Simulation summary

## bare anatase TiO2(101), ordered monolayer of the thiol C4H10S (R-SH → RS* + H*, R = butyl, H* on a surface anion), 2.58 molecules per nm², 1 per cell
rev-vdW-DF2 results
remark: this kind of calculation missed its lab check; such changes were mostly too negative; protons moved, so the layer isn't quite the equation's product
ΔWF upon coating (vacuum-level offset, band bending not included): -1.33 eV

## pristine Cu(100), ordered monolayer of the phosphonic acid C4H11O3P (R-PO(OH)2 → RPO3* + H2, R = butyl), molecules packed at 3.94 per nm², 1 to a cell
r2SCAN+rVV10 on rev-vdW-DF2 geometries results
remark: this kind of calculation missed its lab check; such changes were mostly too negative
work function difference (coated minus uncoated): -0.02 eV

## bare monoclinic HfO2(-111), ordered monolayer of the phosphonic acid C11H25O4P (R-PO(OH)2 → RPO3H* + H*, R = 11-hydroxyundecyl, H* on a surface anion), 4.58 molecules per nm², 2 per cell
rev-vdW-DF2 results
remark: this kind of calculation missed its lab check; such changes were mostly too negative; a proton has passed between the heads, so the equation gives their average form
ΔWF upon coating (vacuum-level offset, band bending not included): -1.00 eV

## alpha-phase Al2O3 with a clean exposed (0001) plane, ordered monolayer of the thiol C8H18S (R-SH → RS* + H*, R = octyl, H* on a surface anion), molecules packed at 2.56 per nm², 1 to a cell
optB88-vdW on rev-vdW-DF2 geometries results
remark: this kind of calculation missed its lab check; such changes were mostly too negative
ΔWF upon coating (vacuum-level offset, band bending not included): 1.09 eV